At the DFT-r2SCAN level, triclinic InMoO₃ (#2) shows a largest atomic moment of 0.77 μB, a magnetisation of 0.00 T and a lead of parallel spins over the best other order of -7 meV per magnetic atom. At the DFT-r2SCAN level, rhombohedral PbTiS₂ (#166) shows a density of 5.92 g/cm³, an energy above competing phases of 4 meV/atom, a cohesive energy of 4.54 eV/atom and a states at Fermi level of 0.55 per eV per atom.